Task: estimate the optB88-vdW//r2SCAN+rVV10 result for the reaction Ru(EtCp)2 → Ru(EtCp)* + EtCp* (Ru(EtCp)2 = bis(ethylcyclopentadienyl)ruthenium) at a full inhibitor layer of 1-hexyne (bound by BuCCH → C6H9* + ½ H2; 6.1 per nm²) on bare Cu(111) (1.48 nm² cell) (remark: not checked against measurements; a structure isn't fully relaxed; a surface atom is drawn up, over an unknown barrier; from a constrained structure, not a true saddle; its electronic state is in doubt).
Answer: TS energy relative to separated reactants 5.08 eV, activation barrier relative to the adsorbed state 5.65 eV and transition-state energy difference between the inhibited and uninhibited surfaces (inhibited − uninhibited, each at its best site) 5.31 eV